We ran r2SCAN+SOC on monoclinic Ag2CdGeTe3Se [Cm] (remark: doubtful: it includes the strain energy of another functional's geometry) and found that its formation energy referenced to the I-42m phases of Ag2CdGeTe4 and Ag2CdGeSe4 is 6.411 meV per atom.